DFT results

WC predicts that Hf2Ta2WC5 [Imm2] (remark: doubtful: it includes the strain energy of another functional's geometry) has an enthalpy of mixing ΔH_mix from the Immm end members Ta4WC5 and Hf4WC5 of -14.41 meV/atom.